Simulation summary

Crystal, System, Method, Remark, Estimated kinetic energy of outward center-of-mass motion of escaped H2O for a recoil of 0.671 eV [eV]
"surface of amorphous HfO2, initially bare, with 7.5 HCl per nm² added", "recoil ejection of H2O from the surface, kick along the outward normal to the group H2O as a whole, which has no covalent bonds to the surface and whose O lies 0.14 Å below the highest atom, 1.19 nm² cell at 0 K", r²SCAN molecular dynamics, "not checked against measurements; may be off, as the trajectory didn't conserve energy well; a learned potential made the glass", 0.02